According to HSE, substitutional strontium on the gallium site in wurtzite GaN (charge 0, spin 1/2, about Cs symmetry, nucleus: Ga with 4 N at 1.92 to 1.98 Å, 1.98 Å from the atom with the most spin) (remark: the isotropic part lacks core polarization) has a smallest-magnitude principal value of the ⁶⁹Ga hyperfine tensor of -67.2 MHz, an intermediate-magnitude principal value of the ⁶⁹Ga hyperfine tensor of -70.8 MHz and a ⁶⁹Ga A-tensor eigenvalue of largest magnitude of -76.2 MHz.
According to HSE, substitutional carbon on the oxygen site in beta-Ga2O3 [C2/m] (charge -1, spin 1/2, on the O site with 3 Ga at a mean 1.87 Å, about Cs symmetry, nucleus: Ga with 4 O at 1.84 to 1.85 Å, 3.36 Å from the atom with the most spin, mean of 2 alike) (remark: the isotropic part lacks core polarization) has a smallest-magnitude principal value of the ⁶⁹Ga hyperfine tensor of -6.12 MHz, an intermediate-magnitude principal value of the ⁶⁹Ga hyperfine tensor of -6.71 MHz and a ⁶⁹Ga A-tensor eigenvalue of largest magnitude of -6.96 MHz.